{"compound": "Ge(111):H (1 H per top Ge)", "system": "etch step (*Ge)GeHF2 + H2O(g) → *GeH + GeHF2(OH)(g) (H2O breaking the last Ge-Ge back bond), 1.25 nm² surface cell", "method": "r2SCAN+rVV10", "change in outward dipole moment per cell from the initial surface to the transition state [e Å]": 0.42, "TS Hirshfeld charge (reacting O atom) [e]": -0.17, "TS Hirshfeld charge (reacting H atom) [e]": 0.06, "change in perpendicular dipole moment per cell from the starting surface to the end of the step (positive towards the vacuum, any evolved gas removed) [e Å]": 0.27}
{"compound": "Cl/Si0.5Ge0.5(100)-(2×1) at a coverage of one Cl on each dimer atom", "system": "etch step (*Ge)GeCl3 → *GeCl + GeCl2(g) (GeCl2 leaving; once the site has reacted with 2 HCl), at the Ge coordinated before reaction to three Cl (2.15, 2.15, 2.16 Å) and one Ge (2.49 Å), the 2.15 Å and 2.49 Å bonds breaking, 1.22 nm² cell", "method": "r2SCAN+rVV10", "remark": "includes the strain of a crowded layer; one random arrangement of the alloy", "change in outward dipole moment per cell from the initial surface to the transition state [e Å]": -0.13, "TS Hirshfeld charge (reacting Cl atom) [e]": -0.09}